vdW-DF-cx run on NbMo3Se6Te2 (#156), at 4 GPa finished: density of states within about 0.4 eV of the Fermi level = 0.289 states/eV per atom
DFT-LDA run on Mo4VSTe9 (#8) finished: density of states within about 0.4 eV of the Fermi level = 0.428 states/eV per atom